Computed values

model 3 of an N-containing O vacancy near the interface of SiO2 on Si(001) (within non-crystalline SiO2, 1.8 Å from interface no. 1) was studied in r²SCAN (remark: one site in one model; includes a wider rearrangement of the stack; the defect moves or rebonds away from this site; its depth differs with its charge; not checked against measurements), where its passivation energy relative to N2 molecules (negative if exothermic) with the Fermi level at Si midgap equals -1.80 eV and its ΔE_pass (from NH3, 3/2 H2 released, EF at Si midgap, negative if exothermic) equals -0.81 eV.
Within HSE, an O vacancy plus N close to the interface between monoclinic-phase HfO2(001) and amorphous SiO2 (m-HfO2 side of interface 2, defect-interface separation 0.5 Å) (remark: one site in one model; includes a wider rearrangement of the stack; not checked against measurements) is found to have a passivation reaction energy (negative if exothermic) exchanging atoms with N2 molecules (Fermi level at mid-gap of monoclinic HfO2) of -0.79 eV and a passivation reaction energy (negative if exothermic) from NH3, releasing 3/2 H2 (Fermi level at mid-gap of monoclinic HfO2) of 0.33 eV.